First-principles data

crystal & space group & system & functional & solution enthalpy ΔH$_{sol}$ of cobalt [eV] & enthalpy of solution of Co at saturation [eV] & volume change per Co solute atom [Å^3] \\
\hline
ScHf$_{2}$N$_{2}$ & Immm & isolated Co solute atom & r2SCAN & 1.77 & 2.60 & 10.4 \\
Hf$_{6}$N$_{5}$ & C2/m & isolated Co solute atom & r2SCAN & 1.73 & 2.21 & 11.2 \\
HfNbC & Pmn21 & dilute Co solute & r2SCAN & 2.03 & 2.43 & 9.8 \\
Ti$_{4}$CN$_{3}$ & Pm$\bar{3}$m & isolated Co solute atom & LDA & 2.63 & 2.73 & 6.7 \\
Zr$_{4}$AlC$_{3}$ & P6$_{3}$/mmc & isolated Co solute atom & r2SCAN & 1.42 & 1.93 & -2.6 \\
Ti$_{8}$CN$_{2}$ & C2/m & isolated Co solute atom & r2SCAN & 0.73 & 1.54 & 5.9 \\
Ta5B6 & Cmmm & dilute Co solute & r2SCAN & 0.88 & 1.14 & 7.1 \\
Ta$_{5}$NbC$_{6}$ & C2/m & isolated Co solute atom & r2SCAN & 1.74 & 1.74 & -2.2 \\